First-principles data

| compound | symmetry | system | functional | result |
|---|---|---|---|---|
| Ba3Mg2As2F4 | I4/mmm, no. 139 | - | DFT-r2SCAN | volume 22 Å^3/atom |
| AgAuGa2Te4 | I-4 | temperature: 300 | Boltzmann equation in PET-MAD, on a structure that the potential relaxed and DFT didn't | mean relative phonon linewidth at 300 K (BTE, machine-learning potential) 13.63 % |